DFT results

compound; symmetry; system; theory; Pt vacancy formation energy with RPA correction [eV]
Y-Pt-Be compound YPt3Be2; P6/mmm, No. 191; neutral platinum vacancy; r2SCAN with the RPA's correction; 3.17